Computed values

InGaZnO4 quenched into the amorphous state at 3 K ps⁻¹, In atom (bonded to 5 O; 2.86 Å from the defect) at interstitial H (charge -1; as H on metal; nearest metals Zn at 1.6 Å, Zn at 1.7 Å, Ga at 2.7 Å, In at 2.9 Å and In at 3.3 Å) by DFT-r2SCAN (remark: such values missed their lab check, which had only other elements; a learned potential made the glass; usually not the lowest form at this charge) => ¹¹⁵In quadrupolar coupling constant C_Q 305 MHz, asymmetry parameter of the nuclear quadrupole interaction 0.76